formula & system & method & remark & result \\
\hline
gas-phase reaction Ag(OEt) → Ag + OEt & - & a collision-limit estimate on ωB97M(2)//PBE0-D3(BJ) & not checked against measurements & log10 of an upper bound on the high-pressure rate constant in s⁻¹ (200 °C) -3.7; log10 of an upper bound on the high-pressure rate constant in s⁻¹ (300 °C) -0.2; log10 of an upper bound on the high-pressure rate constant in s⁻¹ (400 °C) 2.3 \\
gas-phase reaction RhCp(CO)(NMe3) → RhCp(CO) + NMe3 & - & a collision-limit estimate on CCSD(T)//PBE0-D3(BJ) & not checked against measurements; a ground state's spin is unsure & log10 of an upper bound on the high-pressure rate constant in s⁻¹ (200 °C) 1.9; log10 of an upper bound on the high-pressure rate constant in s⁻¹ (300 °C) 4.9; log10 of an upper bound on the high-pressure rate constant in s⁻¹ (400 °C) 7.0 \\
gas-phase reaction [Ga(NEt2)]2 → 2 Ga(NEt2) & - & a collision-limit estimate on r2SCAN-D4//PBE0-D3(BJ) & not checked against measurements & log10 of an upper bound on the high-pressure rate constant in s⁻¹ (200 °C) 10.3; log10 of an upper bound on the high-pressure rate constant in s⁻¹ (300 °C) 11.8; log10 of an upper bound on the high-pressure rate constant in s⁻¹ (400 °C) 12.9 \\
the gas-phase reaction LaCp3(OH2) → LaCp3 + H2O & - & a collision-limit estimate on CCSD(T)//PBE0-D3(BJ) & not checked against measurements & log10 of an upper bound on the high-pressure rate constant in s⁻¹ (200 °C) 10.0; log10 of an upper bound on the high-pressure rate constant in s⁻¹ (300 °C) 11.0; log10 of an upper bound on the high-pressure rate constant in s⁻¹ (400 °C) 11.7 \\
gas-phase reaction NbH5 → NbH4 + H & - & a collision-limit estimate on PBE0-D3(BJ) & not checked against measurements & log10 of an upper bound on the high-pressure rate constant in s⁻¹ (200 °C) -9.1; log10 of an upper bound on the high-pressure rate constant in s⁻¹ (300 °C) -4.7; log10 of an upper bound on the high-pressure rate constant in s⁻¹ (400 °C) -1.7 \\
gas-phase reaction Ga(iPr)Cl2 → GaCl2 + iPr & - & a collision-limit estimate on PBE0-D3(BJ) & not checked against measurements & log10 of an upper bound on the high-pressure rate constant in s⁻¹ (200 °C) -9.9; log10 of an upper bound on the high-pressure rate constant in s⁻¹ (300 °C) -4.8; log10 of an upper bound on the high-pressure rate constant in s⁻¹ (400 °C) -1.2 \\
the gas-phase reaction GeCl3(NHiPr) → GeCl3 + NHiPr & - & a collision-limit estimate on PBE0-D3(BJ) & not checked against measurements & log10 of an upper bound on the high-pressure rate constant in s⁻¹ (200 °C) -14.8; log10 of an upper bound on the high-pressure rate constant in s⁻¹ (300 °C) -8.7; log10 of an upper bound on the high-pressure rate constant in s⁻¹ (400 °C) -4.4 \\
gas-phase reaction GeMe3(O2CH) → GeMe3 + O2CH & - & a collision-limit estimate on r2SCAN-D4//PBE0-D3(BJ) & not checked against measurements & log10 of an upper bound on the high-pressure rate constant in s⁻¹ (200 °C) -24.8; log10 of an upper bound on the high-pressure rate constant in s⁻¹ (300 °C) -17.2; log10 of an upper bound on the high-pressure rate constant in s⁻¹ (400 °C) -11.8 \\
gas-phase reaction AlH2(hmds) → AlH2 + hmds & hmds: bis(trimethylsilyl)amido & a collision-limit estimate on r2SCAN-D4//PBE0-D3(BJ) & not checked against measurements & log10 of an upper bound on the high-pressure rate constant in s⁻¹ (200 °C) -28.6; log10 of an upper bound on the high-pressure rate constant in s⁻¹ (300 °C) -20.3; log10 of an upper bound on the high-pressure rate constant in s⁻¹ (400 °C) -14.4 \\
gas-phase reaction In(NEt2)3 → In(NEt2)2 + NEt2 & - & a collision-limit estimate on ωB97M-V//PBE0-D3(BJ) & not checked against measurements & log10 of an upper bound on the high-pressure rate constant in s⁻¹ (200 °C) -5.2; log10 of an upper bound on the high-pressure rate constant in s⁻¹ (300 °C) -0.6; log10 of an upper bound on the high-pressure rate constant in s⁻¹ (400 °C) 2.6 \\
gas-phase reaction GaH2(nPr) → GaH2 + nPr & - & a collision-limit estimate on ωB97M-V//PBE0-D3(BJ) & not checked against measurements & log10 of an upper bound on the high-pressure rate constant in s⁻¹ (200 °C) -14.3; log10 of an upper bound on the high-pressure rate constant in s⁻¹ (300 °C) -8.6; log10 of an upper bound on the high-pressure rate constant in s⁻¹ (400 °C) -4.6 \\
gas-phase reaction InMe3(thf) → InMe3 + THF & thf: tetrahydrofuran & a collision-limit estimate on r2SCAN-D4//PBE0-D3(BJ) & not checked against measurements & log10 of an upper bound on the high-pressure rate constant in s⁻¹ (200 °C) 11.9; log10 of an upper bound on the high-pressure rate constant in s⁻¹ (300 °C) 13.0 \\
the gas-phase reaction YCl2(hmds) → YCl2 + hmds & hmds: bis(trimethylsilyl)amido & a collision-limit estimate on ωB97M(2)//PBE0-D3(BJ) & not checked against measurements & log10 of an upper bound on the high-pressure rate constant in s⁻¹ (200 °C) -34.0; log10 of an upper bound on the high-pressure rate constant in s⁻¹ (300 °C) -24.3; log10 of an upper bound on the high-pressure rate constant in s⁻¹ (400 °C) -17.5 \\
gas-phase reaction Sn(CH2Ph)Cl3 → SnCl3 + CH2Ph & - & a collision-limit estimate on CCSD(T)//PBE0-D3(BJ) & not checked against measurements & log10 of an upper bound on the high-pressure rate constant in s⁻¹ (200 °C) -7.2; log10 of an upper bound on the high-pressure rate constant in s⁻¹ (300 °C) -2.5; log10 of an upper bound on the high-pressure rate constant in s⁻¹ (400 °C) 0.8 \\
gas-phase reaction [MgBr2]2 → 2 MgBr2 & - & a collision-limit estimate on CCSD(T)//PBE0-D3(BJ) & not checked against measurements & log10 of an upper bound on the high-pressure rate constant in s⁻¹ (200 °C) -0.8; log10 of an upper bound on the high-pressure rate constant in s⁻¹ (300 °C) 2.3; log10 of an upper bound on the high-pressure rate constant in s⁻¹ (400 °C) 4.5 \\
gas-phase reaction Cr(acac)3 → Cr(acac)2 + acac & acac: acetylacetonato & a collision-limit estimate on r2SCAN-D4//PBE0-D3(BJ) & not checked against measurements & log10 of an upper bound on the high-pressure rate constant in s⁻¹ (200 °C) -16.6; log10 of an upper bound on the high-pressure rate constant in s⁻¹ (300 °C) -9.9; log10 of an upper bound on the high-pressure rate constant in s⁻¹ (400 °C) -5.2 \\